Computed values

Formula; Space group; Method; Static dielectric constant
Al3GaSi2O10; Pnn2, No. 34; DFT (PBEsol); 7.9